Simulation summary

In3Sn (Cmmm) | DFT-PBE | cell volume per atom: 27.6 Å3/atom
VTaNbC3 (P-3m1, no. 164), P-3m1 site ordering, fraction of unlike pairs = 33% | DFT-PBEsol | cell volume per atom: 10.3 Å3/atom